Simulation summary

We ran r2SCAN+rVV10 on polar orthorhombic (Pca21) Hf0.5Zr0.5O2 with Y on 6.25% of the cation sites and compensating vacancies on 1.56% of the O sites ((001) film at -3% biaxial strain, one quasi-random Hf15Zr15Y2O63 cell) (remark: not checked against measurements) and found that its unit-cell edge length a is 5.104 Å, its cell length b is 4.903 Å and its lattice constant c is 5.199 Å.
When polar orthorhombic (Pca21) Hf0.5Zr0.5O2 with B on 12.5% of the cation sites and compensating vacancies on 3.12% of the O sites (stress-free, one quasi-random Hf14Zr14B4O62 cell) is calculated with DFT-LDA (remark: not checked against measurements), the unit-cell edge length a is 5.173 Å, the cell length b is 5.054 Å and the lattice constant c is 4.967 Å.